## gas-phase reaction In(OiPr) → InH + Me2CO
transition-state theory on PBE0-D3(BJ)//ωB97M-V results
remark: not checked against measurements; the saddle lies below the separated products
log10 k∞ (s⁻¹) at 200 °C: 0.2
log10 k∞ (s⁻¹) at 300 °C: 2.5

## gas-phase reaction InMe2(StBu) → InMe2(SH) + Me2C=CH2
transition-state theory on r2SCAN-D4//PBE0-D3(BJ) results
remark: not checked against measurements
log10 k∞ (s⁻¹) at 400 °C: -0.8

## gas-phase reaction TaCl4(NMe2) → TaHCl4 + MeN=CH2
transition-state theory on ωB97M(2)//PBE0-D3(BJ) results
remark: not checked against measurements; the saddle lies below the separated products
log10 k∞ (s⁻¹) at 400 °C: -1.1